* Sr2AuF6 [Cmce]: DFT-HSE06 calculated minimum direct band gap 3.12 eV, calculated E_gap with SO coupling 2.94 eV
* Tl3CrBr6 [P21/c]: r2SCAN+U+rVV10 energy above the hull (EAH) 27 meV atom⁻¹, volumetric mass density 6.05 g/cm^3, ΔEf with SOC -0.899 eV/atom
* BaLaRu2Ge2 (barium lanthanum ruthenium germanide) [P4mm]: DFT-r2SCAN interband ε2 at 3 eV 15, interband ε2 at 5 eV 7.2
* Ag2AuAsTe4 [P2/m]: r2SCAN+rVV10 Ag 4d partial density of states at the Fermi level per eV per Ag atom 0.063, Au 5d partial density of states at the Fermi level per eV per Au atom 0.12, As 4s partial density of states at the Fermi level per eV per As atom 0.056, As 4p partial density of states at the Fermi level per eV per As atom 0.12, Te 5s partial density of states at the Fermi level per eV per Te atom 0.011, Te 5p partial density of states at the Fermi level per eV per Te atom 0.32
* YMo2B6 (yttrium molybdenum boride) [Immm]: DFT-r2SCAN rigidity modulus 171 GPa, E 415 GPa, ν 0.22, volumetric mass density 6.17 g/cm^3, bulk modulus under hydrostatic loading 242 GPa, universal elastic anisotropy index 0.18
* Ba5Ir2O9 (barium iridium oxide) [P321]: DFT-r2SCAN CBM effective mass 6.00 m_0
* Zr2CO [C2/c]: DFT-r2SCAN ħω_p 4.93 eV, √⟨v_F²⟩ 6.29 ×10⁵ m/s, ρλ 13.9 ×10⁻¹⁶ Ω m², minimum unscreened plasma frequency 3.20 eV, maximum plasma energy ħω_p 6.09 eV, resistivity–mean free path product along the best axis 10.0 ×10⁻¹⁶ Ω m²
* intermetallic CrNi2Rh [P4/mmm]: DFT-r2SCAN unsigned quadrupole coupling constant (QCC) of Ni 7.44 MHz, highest pure quadrupole resonance frequency of nickel 3.84 MHz, EFG tensor eigenvalue Vzz for Rh -4.21 ×10²¹ V/m², asymmetry parameter of the electric field gradient at Rh 0.00
* La2Ni3AlGe4 [P-4m2]: DFT-r2SCAN average Bader volume of La 20.8 Å^3, average Bader volume of Ni 15.0 Å^3, average Bader volume of Al 8.9 Å^3, average Bader volume of Ge 20.4 Å^3
* intermetallic LaMn12 [I-4m2]: DFT-r2SCAN volume 16.7 Å³ per atom
* K2BaCaCl6 (potassium barium calcium chloride) [P2_1/c]: r2SCAN+rVV10 unsigned quadrupole coupling constant (QCC) of Ba 10.1 MHz, highest pure quadrupole resonance frequency of barium 5.40 MHz, EFG tensor eigenvalue Vzz for Ca 0.49 ×10²¹ V/m², asymmetry parameter of the electric field gradient at Ca 0.84, unsigned quadrupole coupling constant (QCC) of Ca 0.486 MHz, highest pure quadrupole resonance frequency of calcium 0.096 MHz
* intermetallic Ti2MoSn [Cmcm]: DFT-r2SCAN electron occupation of the 3d subshell per titanium atom 2.9, band center ε_3d − EF of occupied Ti states -1.70 eV, electron occupation of the 4d subshell per molybdenum atom 5.5, band center ε_4d − EF of occupied Mo states -1.91 eV, electron occupation of the 5s subshell per tin atom 1.3, band center ε_5s − EF of occupied Sn states -8.43 eV